With r2SCAN+rVV10, we obtain for (001)-oriented polar orthorhombic Hf0.5Zr0.5O2 (space group Pca2_1) between short-circuited (110)-oriented molybdenum electrodes (8 cation planes thick, ordered alloy, bcc Mo strained to fit the film, abrupt single-domain model, polarization counted from cubic fluorite, with 1/6 O removed for each outermost cation at its top interface, polarized toward the top interface, at the interface that the polarization points away from) (remark: not checked against measurements) an areal density of contacts from the film's Hf to the electrode's Mo of 12.6 per nm², a shortest length of contacts from the film's Hf to the electrode's Mo of 2.95 Å and a mean length of contacts from the film's Hf to the electrode's Mo of 3.41 Å.